DFT results

Calculations on tetragonal AlCo2Fe2InTi2 (P-4m2, #115) with DFT-r2SCAN yield a ρλ product along the least favorable axis of 83.1 ×10⁻¹⁶ Ω m². Calculations on monoclinic Pd8SnTe2 (C2/m, #12) with DFT-r2SCAN yield a ρλ product along the least favorable axis of 28.2 ×10⁻¹⁶ Ω m². With DFT-r2SCAN, we obtain for rhombohedral B2Ca3Ir7 (R-3m, #166) a ρλ product along the least favorable axis of 25.7 ×10⁻¹⁶ Ω m². With DFT-r2SCAN, we obtain for Zr6TiIn (P4/mmm) a ρλ product along the least favorable axis of 23.1 ×10⁻¹⁶ Ω m². With r2SCAN+U, we obtain for orthorhombic Cr2CuO8Pu (Cmmm, #65) a ρλ product along the least favorable axis of 79.3 ×10⁻¹⁶ Ω m² and a current spin polarization of 100 %. With DFT-r2SCAN, we obtain for LaIrIn (Pnma) a ρλ product along the least favorable axis of 41.9 ×10⁻¹⁶ Ω m². With DFT-r2SCAN, we obtain for monoclinic Ag3Al2Ca2 (C2/m, #12) a ρλ product along the least favorable axis of 41.9 ×10⁻¹⁶ Ω m². Calculations on tetragonal HfNi9Zr2 (P4/mmm, #123) with DFT-r2SCAN yield a ρλ product along the least favorable axis of 60.0 ×10⁻¹⁶ Ω m².